formula & symmetry & theory & formation enthalpy [eV per atom] & experimental value \\
\hline
YWMnSi$_2$ & I$\bar{4}$m2 & r2SCAN & -0.50 & - \\
Sc4Rh2PdGa & R-3m & r2SCAN & -0.89 & - \\
Mo$_2$CrRh$_9$ & P4/mmm & r2SCAN & -0.20 & - \\
CaFe$_2$(PO$_4$)$_2$ & C2/c & r2SCAN+U & -2.51 & - \\
Pd6Zn3In & P21/m & r2SCAN & -0.55 & - \\
Ti$_5$NbN$_6$ & C2/m & r2SCAN & -1.81 & - \\
Sr$_2$UVS$_6$ & P$\bar{1}$ & r2SCAN & -1.82 & - \\
FeNiZn$_2$ & P4/mmm & r2SCAN & -0.11 & - \\
Br6RbTl2U & R3 & r2SCAN+U & -1.51 & - \\
LiS5Sr2U & Cmc21 & r2SCAN & -1.96 & - \\
YMgPt & Pnma & r2SCAN & -1.02 & - \\
Fr$_2$PbTe$_2$ & Ibam & r2SCAN+rVV10 & -0.91 & - \\
Y$_3$Ag$_2$Al$_9$ & Immm & r2SCAN & -0.41 & - \\
La4As2PSe & P2/m & r2SCAN+rVV10 & -1.99 & - \\
NpSnCl$_6$ & R$\bar{3}$ & r2SCAN+rVV10 & -1.81 & - \\
Ba$_2$Pd$_4$InGa$_3$ & P$\bar{4}$m2 & r2SCAN & -0.69 & - \\
La3Rh4In4 & Immm & r2SCAN & -0.73 & - \\
LiLaRuH6 & P3m1 & r2SCAN & -0.54 & - \\
dilithium peroxide & P$\bar{6}$m2 & r2SCAN & -1.50 & Li2O2 (P63/mmc): formation enthalpy = -636 kJ/mol (298 K) \\
Cu$_2$MnSnTeSe$_3$ & Cm & r2SCAN+rVV10 & -0.41 & - \\
Ba$_2$SrSn$_2$ & P4/mbm & r2SCAN & -0.72 & - \\
CsHf2Cl9 & P2/c & r2SCAN+rVV10 & -2.26 & - \\
Tc$_2$Br$_3$F$_3$ & P2/c & r2SCAN+rVV10 & -1.32 & - \\
Ti$_4$CBi$_2$ & Pbam & r2SCAN & -0.42 & - \\